DFT results

Compound & Space group & System & Functional & V/N [Å^3/atom] \\
\hline
SnSi$_{11}$ & C222 & under biaxial strain of -0.8% in the (001) plane & r2SCAN meta-GGA & 16 \\
PdAuSn$_{8}$ & C222 & uniaxially strained by -3% along [010] & revPBE & 26 \\
In$_{3}$Te$_{2}$S & P-3m1 & under biaxial strain of +1.5% in the (0001) plane & MACE-MPA-0 (machine-learned potential) & 29 \\
In$_{2}$Ga$_{3}$N$_{5}$ & C2 & uniaxially strained by -1% along [010] & GFN1-xTB (tight binding) & 14 \\